Calculated properties

Ag1 Bi1 O2 (space group #12), (010)-oriented surface, d_slab = 8.8 Å
functional: DFT (LDA)
EA: 3.8 eV

Zn3SSeTe (space group P3m1), (11-20) surface, 4.0 Å film
functional: PBE+D3(BJ)
EA: 2.9 eV

GeSiO4 (space group P21/c), (001) surface, 9.4 Å film
functional: DFT (PBEsol)
EA: 4.6 eV

GaAlN2 (space group R3m), (11-20) surface, 6.3 Å film
functional: PBE+D4
EA: 3.7 eV